First-principles data

We ran HISS on a regular As-As bond near the interface of Al2O3 on As-terminated In0.5Ga0.5As(001) (1.2 Å into the In0.5Ga0.5As from interface 2, the lower As-terminated (001) face of In0.5Ga0.5As against Al2O3) (remark: one site in one model; one charge is only metastable; a lower state of another sort isn't counted; includes a wider rearrangement of the stack; the same calculation in HSE06 missed its lab check) and found that its Fermi level position above the In₀.₅Ga₀.₅As VBM where the stable charge state changes between +1 and 0 is -0.06 eV.